According to rev-vdW-DF2//r²SCAN+rVV10, the reaction [C2H5O]* + HfCl4 → Cl* + [C2H5O]HfCl3* at a full inhibitor layer of ethanol (bound by EtOH + OH* → C2H5O* + H2O; 4.5 per nm²) on hydroxylated monoclinic ZrO2(-111), with 4.5 bridging OH per nm² (1.33 nm² cell) (remark: not checked against measurements; other bonds change too; the separated products may be too high) has an overall reaction energy, separated reactants to separated products of -0.27 eV.

At the optB88-vdW//rev-vdW-DF2 level, the reaction Si2* → 2 Si* on Si-terminated C54-TiSi2(111) (remark: not checked against measurements; the surface itself rearranges) shows a reaction energy for separately adsorbed reactants and products of 0.39 eV.

According to optB88-vdW//rev-vdW-DF2, the reaction CHCHC* → CHC* + CH* on Si-terminated IrSi(011) (axes b < a < c) (remark: not checked against measurements) has a reaction energy for separately adsorbed reactants and products of 1.40 eV.

At the RPBE//r²SCAN+rVV10 level, the etch step (*N)SiF3 + NH3(g) → *NH + SiF3(NH2)(g) (NH3 breaking the last Si-N back bond; once the site has reacted with 2 HF) on β-Si<sub>3</sub>N<sub>4</sub>(0001) surface with 6.0 NH<sub>2</sub> and 6.0 NH groups per nm² (1.50 nm² cell) (remark: not checked against measurements; the by-product is still bonded) shows an energy of the adsorbed products relative to the separated reactants, before desorption of 0.08 eV and a desorption energy of the product molecule of -0.47 eV.